At the r2SCAN level, substitutional strontium (Sr_La) in La in No. 139 (1/36 substitution) shows a density of states within about 0.4 eV of the Fermi level of 1.498 states/eV per atom.